Simulation summary

| crystal | space group | case | functional | remark | result |
|---|---|---|---|---|---|
| α-quartz SiO2 | - | Sn_{Si}-O_{i} complex, charge +2, spin 1, about C1 symmetry, nucleus: O with 1 Si at 1.62 Å and 1 Sn at 1.94 Å, 2.61 Å from the atom with the most spin | HSE06 | - | isotropic ¹⁷O hyperfine coupling a -2.72 MHz; axial ¹⁷O hyperfine coupling b (A∥ = a + 2b) -2.26 MHz; quadrupole coupling eQVzz/h of ¹⁷O -5.88 MHz; field-gradient asymmetry η 0.45; net spin on the atom (in its Voronoi cell) 0.022 electrons; net s spin on the atom (in its PAW sphere) 0.001 electrons |
| bixbyite In2O3 | - | point defect N_{i}, charge 0, spin 1/2, about C1 symmetry, nucleus: O with 1 N at 1.34 Å and 2 In at 2.07 to 2.34 Å, part of the defect, 1.34 Å from the atom with the most spin | HSE06 | - | isotropic ¹⁷O hyperfine coupling a -34.6 MHz; axial ¹⁷O hyperfine coupling b (A∥ = a + 2b) -62.4 MHz; quadrupole coupling eQVzz/h of ¹⁷O -10.4 MHz; field-gradient asymmetry η 0.75; net spin on the atom (in its Voronoi cell) 0.350 electrons; net s spin on the atom (in its PAW sphere) 0.006 electrons |
| rocksalt MgO | - | V_{Mg}-H_{i} complex, charge +1, spin 1, about Cs symmetry, nucleus: O with 6 Mg at 2.08 to 2.14 Å, 5.11 Å from the atom with the most spin, mean of 2 alike | DD-PBE0 on HSE06 geometries | HSE06, which gave the structure, may spread the hole too far | isotropic ¹⁷O hyperfine coupling a -1.27 MHz; axial ¹⁷O hyperfine coupling b (A∥ = a + 2b) -2.45 MHz; quadrupole coupling eQVzz/h of ¹⁷O -0.74 MHz; net spin on the atom (in its Voronoi cell) 0.026 electrons |
| monoclinic ZrO2 | P21/c, #14 | N_{O}-H_{i} complex, charge -1, spin 1/2, on the O site with 3 Zr at a mean 2.09 Å, about C1 symmetry, nucleus: O with 4 Zr at 2.14 to 2.28 Å, 2.21 Å from the atom with the most spin | r2SCAN on HSE06 geometries | this charge is never the stable one; in a test radical the isotropic part was over 25% off the all-electron value | isotropic ¹⁷O hyperfine coupling a -2.01 MHz; axial ¹⁷O hyperfine coupling b (A∥ = a + 2b) -4.87 MHz |